formula  system  method  remark  result
amorphous indium gallium zinc oxide with an atomic ratio of In:Ga:Zn = 1:4:1  O atom (neighbours Ga at 1.85 Å (which has 4 O), Zn at 1.89 Å (4 O), In at 2.05 Å (5 O); 3.82 Å from the defect) at an O vacancy (charge +2; the missing O was bonded to 1 In and 2 Ga; nearest metals Ga at 1.7 Å, Ga at 2.1 Å, In at 2.8 Å, Zn at 3.0 Å and Ga at 3.4 Å), broadening = 1 eV, energy calibrated to expt. ZnO peak  r2SCAN with half a core hole  not checked against measurements; a learned potential made the glass  maximum cross-section σ_max of the 1st of 5 O K-edge absorption peaks 0.82 Mb; O K-edge absorption cross section at the 2nd of 5 peaks 0.70 Mb; σ_peak (O K-edge XAS, peak 3 of 5) 0.76 Mb; O K-edge absorption cross section at the 4th of 5 peaks 0.85 Mb; O K-edge absorption cross section at the 5th of 5 peaks 0.48 Mb
a-Ga-Zn-O (cation ratio Ga:Zn = 1:5)  O atom (neighbours Zn at 1.96 Å (which has 4 O), Zn at 1.97 Å (4 O), Zn at 1.97 Å (4 O), Zn at 2.00 Å (4 O)), defect-free, quenched sample 7, rearranged to a lower-energy structure, broadened by 1 eV, energy axis aligned to the experimental ZnO peak  r2SCAN with a full core hole  not checked against measurements; a learned potential made the glass  maximum cross-section σ_max of the 1st of 3 O K-edge absorption peaks 0.96 Mb; O K-edge absorption cross section at the 2nd of 3 peaks 0.98 Mb; σ_peak (O K-edge XAS, peak 3 of 3) 0.56 Mb
a-Ga-Zn-O (cation ratio Ga:Zn = 1:1)  O atom (neighbours Ga at 1.81 Å (which has 4 O), Ga at 1.81 Å (4 O), Zn at 2.07 Å (4 O); 3.29 Å from the defect) at an O vacancy (charge +2; the missing O was bonded to 2 Ga and 1 Zn; nearest metals Ga at 1.6 Å, Ga at 2.0 Å, Zn at 2.0 Å, Zn at 3.0 Å and Zn at 3.4 Å), broadening = 1 eV, energy calibrated to expt. ZnO peak  LAK with a full core hole on r2SCAN geometries  not checked against measurements; a learned potential made the glass; includes a lasting rearrangement of the glass  maximum cross-section σ_max of the 1st of 2 O K-edge absorption peaks 1.11 Mb; O K-edge absorption cross section at the 2nd of 2 peaks 0.42 Mb
amorphous indium gallium zinc oxide with an atomic ratio of In:Ga:Zn = 3:2:1  O atom (neighbours Ga at 1.85 Å (which has 4 O), Ga at 1.93 Å (5 O), In at 2.17 Å (6 O)), pristine, quenched model 7, 1 eV broadening, energies calibrated against the measured ZnO peak  LAK with a full core hole on r2SCAN geometries  not checked against measurements; a learned potential made the glass  maximum cross-section σ_max of the 1st of 3 O K-edge absorption peaks 1.17 Mb; O K-edge absorption cross section at the 2nd of 3 peaks 1.01 Mb; σ_peak (O K-edge XAS, peak 3 of 3) 0.62 Mb
amorphous indium gallium zinc oxide with an atomic ratio of In:Ga:Zn = 3:1:2  O atom (neighbours Ga at 1.88 Å (which has 4 O), In at 2.08 Å (5 O), Zn at 2.16 Å (4 O), In at 2.28 Å (6 O); 2.06 Å from the defect) at an O vacancy (charge +2; the missing O was bonded to 1 In, 1 Ga and 1 Zn; nearest metals Zn at 1.8 Å, Ga at 2.0 Å, In at 2.6 Å, In at 3.3 Å and In at 3.4 Å), broadening = 1 eV, energy calibrated to expt. ZnO peak  LAK with a full core hole on r2SCAN geometries  not checked against measurements; a learned potential made the glass; the structure isn't a minimum in HSE06  maximum cross-section σ_max of the 1st of 3 O K-edge absorption peaks 1.02 Mb; O K-edge absorption cross section at the 2nd of 3 peaks 0.64 Mb; σ_peak (O K-edge XAS, peak 3 of 3) 0.76 Mb
a-In-Zn-O (cation ratio In:Zn = 2:1)  O atom (neighbours In at 2.14 Å (which has 5 O), In at 2.17 Å (6 O), In at 2.19 Å (5 O), In at 2.25 Å (5 O); 2.91 Å from the defect) at an O vacancy (charge +2; the missing O was bonded to 2 In and 2 Zn; nearest metals Zn at 2.0 Å, In at 2.2 Å, Zn at 2.3 Å, In at 2.4 Å and In at 3.6 Å), broadening = 1 eV, energy calibrated to expt. ZnO peak  r2SCAN with half a core hole  not checked against measurements; a learned potential made the glass; includes a lasting rearrangement of the glass  maximum cross-section σ_max of the 1st of 3 O K-edge absorption peaks 1.16 Mb; O K-edge absorption cross section at the 2nd of 3 peaks 0.83 Mb; σ_peak (O K-edge XAS, peak 3 of 3) 0.76 Mb
a-In-Zn-O (cation ratio In:Zn = 1:2)  O atom (neighbours Zn at 1.97 Å (which has 4 O), Zn at 2.01 Å (4 O), In at 2.15 Å (6 O), Zn at 2.20 Å (4 O); 3.18 Å from the defect) at an O vacancy (charge 0; the missing O was bonded to 2 In and 2 Zn; nearest metals In at 1.7 Å, Zn at 2.1 Å, Zn at 2.4 Å, In at 2.6 Å and Zn at 3.2 Å), broadening = 1 eV, energy calibrated to expt. ZnO peak  r2SCAN with half a core hole  not checked against measurements; a learned potential made the glass; it may ionize in a larger cell  maximum cross-section σ_max of the 1st of 5 O K-edge absorption peaks 0.97 Mb; O K-edge absorption cross section at the 2nd of 5 peaks 0.89 Mb; σ_peak (O K-edge XAS, peak 3 of 5) 0.76 Mb; O K-edge absorption cross section at the 4th of 5 peaks 1.01 Mb; O K-edge absorption cross section at the 5th of 5 peaks 0.53 Mb
amorphous InGaZnO4 of low density (4.75 g/cm³)  O atom (neighbours In at 2.08 Å (which has 5 O), In at 2.08 Å (5 O), In at 2.12 Å (5 O)), defect-free, quenched sample 7, 1 eV broadening, energy scale calibrated to ZnO's measured peak  r2SCAN with half a core hole  not checked against measurements; a learned potential made the glass  maximum cross-section σ_max of the 1st of 3 O K-edge absorption peaks 1.54 Mb; O K-edge absorption cross section at the 2nd of 3 peaks 0.83 Mb; σ_peak (O K-edge XAS, peak 3 of 3) 0.56 Mb
amorphous In-Ga oxide (In:Ga = 1:2)  O atom (neighbours Ga at 1.81 Å (which has 4 O), In at 2.10 Å (6 O), In at 2.11 Å (6 O); 3.83 Å from the defect) at an O vacancy (charge +2; the missing O was bonded to 1 In and 2 Ga; nearest metals Ga at 1.8 Å, Ga at 2.2 Å, In at 2.7 Å, Ga at 3.5 Å and Ga at 3.5 Å), 1 eV broadening, energy scale calibrated to ZnO's measured peak  LAK with a full core hole on r2SCAN geometries  not checked against measurements; a learned potential made the glass; includes a lasting rearrangement of the glass  maximum cross-section σ_max of the 1st of 2 O K-edge absorption peaks 1.14 Mb; O K-edge absorption cross section at the 2nd of 2 peaks 0.85 Mb
amorphous In-Ga oxide (In:Ga = 3:1)  O atom (neighbours In at 2.11 Å (which has 6 O), In at 2.12 Å (6 O), In at 2.14 Å (6 O), In at 2.34 Å (6 O)), defect-free, quenched sample 3, 1 eV broadening, energy scale calibrated to ZnO's measured peak  r2SCAN with half a core hole  not checked against measurements; a learned potential made the glass  maximum cross-section σ_max of the 1st of 3 O K-edge absorption peaks 1.03 Mb; O K-edge absorption cross section at the 2nd of 3 peaks 0.81 Mb; σ_peak (O K-edge XAS, peak 3 of 3) 1.13 Mb
a-In-Zn-O (cation ratio In:Zn = 5:1)  O atom (neighbours In at 2.04 Å (which has 5 O), In at 2.08 Å (5 O), In at 2.20 Å (6 O)), pristine, quenched model 5, 1 eV broadening, energies calibrated against the measured ZnO peak  r2SCAN with a full core hole  not checked against measurements; a learned potential made the glass  maximum cross-section σ_max of the 1st of 5 O K-edge absorption peaks 0.81 Mb; O K-edge absorption cross section at the 2nd of 5 peaks 0.73 Mb; σ_peak (O K-edge XAS, peak 3 of 5) 0.69 Mb; O K-edge absorption cross section at the 4th of 5 peaks 0.46 Mb; O K-edge absorption cross section at the 5th of 5 peaks 0.38 Mb
a-Ga-Zn-O (cation ratio Ga:Zn = 1:2)  O atom (of a hydroxyl; neighbours Ga at 1.90 Å (which has 4 O), Ga at 2.24 Å (5 O), Zn at 2.28 Å (4 O); H at 0.979 Å; 0.98 Å from the defect) at interstitial H (charge +1; as a hydroxyl; nearest metals Ga at 2.4 Å, Zn at 2.5 Å, Zn at 2.5 Å, Zn at 2.7 Å and Zn at 2.7 Å), broadening = 1 eV, energy calibrated to expt. ZnO peak  r2SCAN with half a core hole  not checked against measurements; a learned potential made the glass; includes a lasting rearrangement of the glass  O K-edge XANES peak cross-section (only peak) 1.73 Mb